Within the study of a defect in HSE06 (with r2SCAN+rVV10's lattice and size correction), an antimony-site vacancy (V_Sb) in KBa4Sb3O in I4/mcm, no. 140 is found to have an energy distance from the Sb vacancy's deepest charge transition level to the closer band edge with the HSE06 hybrid functional of 0.40 eV and a donor ionisation energy E_C − E_D calculated with HSE06 of 0.40 eV.